Relaxed structures from a DFT study of the gas-phase ligand exchange Mo(N(CH3)2)4 + AlH3 → MoH(N(CH3)2)3 + AlH2(N(CH3)2)

They can include metastable forms and fragments. Learned potentials proposed many of the starting structures.

The products' complex (1 Al, 8 C, 27 H, 1 Mo and 4 N atoms, singlet), relaxed in ωB97X-D3(BJ):
41
pbc="F F F"
Mo -0.032 -0.456 0.328
C -2.702 -2.008 0.557
H -3.689 -1.522 0.44
H -2.411 -2.453 -0.403
H -2.806 -2.816 1.304
N -1.703 -1.05 0.967
C -1.92 -0.382 2.237
H -2.85 0.215 2.23
H -1.948 -1.094 3.079
H -1.093 0.335 2.427
C -0.536 -1.071 -2.571
H -1.165 -1.911 -2.924
H 0.192 -0.85 -3.375
H -1.191 -0.202 -2.438
N 0.116 -1.425 -1.318
C 0.8 -2.706 -1.482
H 1.32 -2.981 -0.558
H 0.081 -3.508 -1.738
H 1.536 -2.654 -2.307
C 0.473 1.915 -1.98
H 1.485 1.492 -2.041
H 0.56 3.008 -2.123
H -0.109 1.514 -2.824
N -0.144 1.603 -0.685
C -1.558 1.995 -0.709
H -2.135 1.397 -1.437
H -1.677 3.06 -0.985
H -2.01 1.857 0.284
C 1.894 0.461 2.621
H 2.711 1.109 2.99
H 0.998 0.685 3.216
H 2.17 -0.593 2.789
N 1.637 0.708 1.201
C 2.849 0.411 0.424
H 3.671 1.097 0.7
H 3.179 -0.627 0.595
H 2.662 0.532 -0.652
Al 0.802 2.369 0.784
H 0.949 -1.629 1.072
H -0.243 2.663 1.969
H 1.836 3.512 0.337

An intermediate (1 Al, 8 C, 27 H, 1 Mo and 4 N atoms, singlet), relaxed in ωB97X-V:
41
pbc="F F F"
Mo 0.048 0.205 -0.007
C -0.004 -1.485 -2.516
H 1.04 -1.144 -2.6
H -0.382 -1.677 -3.537
H -0.024 -2.437 -1.956
N -0.818 -0.461 -1.84
C -2.204 -0.934 -1.675
H -2.682 -1.101 -2.658
H -2.23 -1.885 -1.112
H -2.798 -0.183 -1.132
C 2.677 0.285 1.285
H 2.955 1.19 1.861
H 3.617 -0.248 1.037
H 2.08 -0.367 1.941
N 1.937 0.632 0.071
C 2.728 1.55 -0.74
H 2.234 1.752 -1.699
H 3.721 1.108 -0.951
H 2.899 2.515 -0.221
C -1.247 -2.036 1.544
H -0.987 -2.34 2.578
H -2.02 -1.253 1.601
H -1.686 -2.924 1.047
N -0.071 -1.544 0.839
C 0.936 -2.589 0.708
H 0.537 -3.486 0.193
H 1.805 -2.221 0.139
H 1.292 -2.919 1.705
C -1.602 2.646 0.913
H -0.983 3.497 1.262
H -2.569 2.699 1.45
H -1.799 2.772 -0.159
N -0.957 1.365 1.176
C -0.819 1.17 2.62
H -0.257 2.004 3.087
H -0.287 0.233 2.847
H -1.812 1.127 3.11
Al -0.645 1.329 -2.562
H 0.028 1.816 -1.131
H -2.086 1.987 -2.777
H 0.434 1.352 -3.743

An intermediate (1 Al, 8 C, 27 H, 1 Mo and 4 N atoms, singlet), relaxed in ωB97X-D3(BJ):
41
pbc="F F F"
Mo -0.264 0.044 -0.134
C -0.482 -2.058 -2.187
H 0.373 -2.384 -1.577
H -0.122 -1.887 -3.22
H -1.215 -2.886 -2.217
N -1.084 -0.851 -1.632
C -2.235 -0.408 -2.395
H -1.944 -0.101 -3.417
H -2.982 -1.22 -2.483
H -2.711 0.45 -1.905
C 2.438 0.28 -1.442
H 2.757 -0.718 -1.094
H 3.337 0.845 -1.744
H 1.813 0.151 -2.339
N 1.688 1.003 -0.409
C 2.5 1.227 0.787
H 1.922 1.801 1.525
H 3.406 1.811 0.541
H 2.82 0.28 1.253
C 1.397 -2.173 1.219
H 1.391 -3.227 0.877
H 2.212 -1.657 0.696
H 1.641 -2.188 2.301
N 0.127 -1.524 0.962
C -0.961 -2.275 1.573
H -0.822 -2.374 2.668
H -1.922 -1.768 1.397
H -1.033 -3.299 1.157
C -0.789 1.081 2.582
H -1.648 0.817 3.226
H -0.429 2.08 2.89
H 0.012 0.35 2.752
N -1.188 1.094 1.174
C -2.266 2.045 0.949
H -3.116 1.825 1.62
H -2.613 1.991 -0.089
H -1.925 3.077 1.149
Al 0.731 2.516 -1.131
H -0.718 1.69 -1.293
H 1.301 2.888 -2.579
H 0.605 3.651 -0.009

An intermediate (1 Al, 8 C, 27 H, 1 Mo and 4 N atoms, singlet), relaxed in ωB97X-V:
41
pbc="F F F"
Mo -0.266 0.071 -0.128
C -0.5 -2.037 -2.183
H 0.338 -2.389 -1.562
H -0.123 -1.877 -3.213
H -1.257 -2.845 -2.225
N -1.078 -0.813 -1.638
C -2.214 -0.359 -2.422
H -1.904 -0.072 -3.446
H -2.972 -1.162 -2.509
H -2.685 0.514 -1.949
C 2.478 0.24 -1.418
H 2.79 -0.742 -1.014
H 3.388 0.79 -1.723
H 1.878 0.067 -2.327
N 1.702 1.012 -0.437
C 2.496 1.283 0.766
H 1.912 1.897 1.47
H 3.414 1.846 0.511
H 2.798 0.353 1.28
C 1.394 -2.152 1.261
H 1.426 -3.202 0.901
H 2.23 -1.613 0.794
H 1.578 -2.184 2.356
N 0.126 -1.522 0.946
C -0.971 -2.295 1.512
H -0.878 -2.392 2.614
H -1.937 -1.81 1.295
H -1.004 -3.323 1.095
C -0.782 1.043 2.616
H -1.633 0.744 3.258
H -0.439 2.04 2.955
H 0.036 0.323 2.763
N -1.189 1.091 1.211
C -2.283 2.034 1.023
H -3.124 1.786 1.698
H -2.643 2.005 -0.014
H -1.954 3.067 1.25
Al 0.731 2.491 -1.227
H -0.741 1.656 -1.203
H 1.193 2.722 -2.741
H 0.669 3.715 -0.196
